{"formula": "methylated amorphous SiO2 (a model of SiOCH), with 2.8 Si-CH3 and 1.4 OH per nm²", "case": "reaction PhSH → SPh* + H* (by S-H scission, opening one of the surface's Si-O bonds; PhSH = benzenethiol), 1.45 nm² cell", "xc": "r²SCAN+rVV10", "remark": "one patch of a glass that a learned potential made; the slab may have a lower form", "length of the new H-O bond in the product [Å]": 0.96, "length of the new S-Si bond in the product [Å]": 2.14}
{"formula": "β-Si3N4(0001) with 6.0 OH and 6.0 NH per nm², carrying the product of O-H* + MoO2(acac)2 → O-MoO2(acac)* + Hacac", "case": "reaction MoO2(acac)* + H2 → MoHO(OH)(acac)*, 1.50 nm² cell", "xc": "r²SCAN+rVV10", "remark": "the slab has a lower form", "length of the new H-O bond in the product [Å]": 0.99, "length of the new Mo-H bond in the product [Å]": 1.71}
{"formula": "α-Al₂O₃(0001) with no adsorbates", "case": "reaction H2 → H* + H* (dissociative adsorption), 1.37 nm² surface cell", "xc": "r²SCAN+rVV10", "length of the new H-O bond in the product [Å]": 0.97, "length of the new H-Al bond in the product [Å]": 1.58}
{"formula": "a-HfO₂ with a surface OH coverage of 6.7 per nm²", "case": "reaction C3H9Si* + H2O → C3H10OSi + H* at a full inhibitor layer of hexamethyldisilazane (bound by SiMe3(NHSiMe3) + H* → SiC3H9* + SiC3H11N; 2.5 per nm²), 1.19 nm² supercell", "xc": "r²SCAN+rVV10", "remark": "one patch of a glass that a learned potential made", "length of the new H-O bond in the product [Å]": 0.96}